[DFT-PBEsol] Cr₃Ni₁₂Zn (space group #123): formation energy = -0.05 eV/atom
[HISS] CsNaTe (space group #129), (100) facet, 5.2 Å thick film: computed band gap = 2.55 eV